Task: estimate the r2SCAN meta-GGA result for Al on Si's site near Si on Ni's site in NiSi$_{2}$ (space group Fm$\bar{3}$m) (remark: the real crystal may never be dilute in its defects).
Answer: off-site displacement of Al relative to the nearest Si site of the defect-free lattice 0.07 Å